Compound  Symmetry  Theory  Remark  Result
Cu2Ru2O5  P2_1  r2SCAN meta-GGA  -  largest atomic moment 0.99 μB; magnetisation 0.00 T; size of the spin polarisation at Fermi level 0.00 %
Nb3Mn3ZnSi2  P-6  r2SCAN meta-GGA  -  largest atomic moment 3.23 μB; magnetisation 0.72 T; size of the spin polarisation at Fermi level 22 %; lead of parallel spins over the best other order 46.7 meV per magnetic atom
KBaNbMoO6  Fddd  r2SCAN meta-GGA  -  largest atomic moment 0.76 μB; magnetisation 0.00 T; size of the spin polarisation at Fermi level 0.00 %; lead of parallel spins over the best other order -44.2 meV per magnetic atom
Li3La2V4O12  Cmmm  r2SCAN meta-GGA  -  largest atomic moment 0.91 μB; magnetisation 0.00 T; size of the spin polarisation at Fermi level 0.00 %; lead of parallel spins over the best other order -32 meV per magnetic atom
Na2CoO3  Cmc2_1  r²SCAN+U  -  largest atomic moment 2.90 μB; magnetisation 0.00 T; lead of parallel spins over the best other order -223 meV per magnetic atom
Cr6B  Cmcm  r2SCAN meta-GGA  -  largest atomic moment 2.42 μB; magnetisation 0.00 T; size of the spin polarisation at Fermi level 0.00 %; lead of parallel spins over the best other order -201 meV per magnetic atom
Li2NiMn2AlO8  C2/m  r²SCAN+U  the magnetic order is undecided  largest atomic moment 2.65 μB; magnetisation 0.62 T; lead of parallel spins over the best other order 1 meV per magnetic atom
YC  Pbam  r²SCAN+rVV10  the magnetic order is undecided  largest atomic moment 0.02 μB; magnetisation 0.01 T; size of the spin polarisation at Fermi level 10 %
TiMo2In  Cmc2_1  r2SCAN meta-GGA  -  largest atomic moment 0.81 μB; magnetisation 0.00 T; size of the spin polarisation at Fermi level 0.00 %; lead of parallel spins over the best other order -19 meV per magnetic atom
Ca2Cu3Mn3Tc8O24  Pm-3  HSE06 hybrid DFT  the magnetic order is undecided  largest atomic moment 4.12 μB; magnetisation 0.16 T; lead of parallel spins over the best other order -96 meV per magnetic atom
ZrTi2Fe2Rh3Sn3  Imm2  r2SCAN meta-GGA  -  largest atomic moment 2.44 μB; magnetisation 0.00 T; size of the spin polarisation at Fermi level 0.00 %; lead of parallel spins over the best other order -140 meV per magnetic atom
K4TiMn2As4  I-42m  r²SCAN+rVV10  -  largest atomic moment 4.16 μB; magnetisation 0.00 T; lead of parallel spins over the best other order -58.3 meV per magnetic atom